First-principles data

Formula; Symmetry; System; Method; Remark; Result
monoclinic Ba2Bi2O5; P2_1/c, #14; ε_biax = -1.2% in the (001) plane; r2SCAN; -; "harmonic mean of the directional hole effective masses 1.419 m0; strain-induced change in total energy 2.233 meV atom⁻¹; average in-plane stress (tensile positive) -1.416 GPa"
monoclinic Sc4YB2N7; Cm, #8; -; PBE; -; harmonic mean of the directional hole effective masses 0.904 m0
monoclinic Sc2InAlN4; P2/m, #10; -; LDA; doubtful; harmonic mean of the directional hole effective masses 0.460 m0
AgAlTe2; I-42d; +0.8% biaxial strain in the (001) plane; PBE; -; "harmonic mean of the directional hole effective masses 0.246 m0; strain-induced change in total energy 0.563 meV atom⁻¹; average in-plane stress (tensile positive) 0.358 GPa"
monoclinic In3AlP2As2; Cm, #8; ε_biax = +3% in the (100) plane; LDA; doubtful: the gap is so narrow that the bands may be inverted; harmonic mean of the directional hole effective masses 0.335 m0
SnSSe; -; 2D sheet, +6% equibiaxial in-plane strain; PBE+SOC; doubtful; harmonic mean of the directional hole effective masses 1.960 m0
orthorhombic Cu3NbSe2S2; Cmm2, #35; ε_biax = -1% in the (001) plane; LDA; -; harmonic mean of the directional hole effective masses 0.629 m0
beta-Ge3N4; P6_3/m, #176; -; PBE; doubtful; harmonic mean of the directional hole effective masses 6.065 m0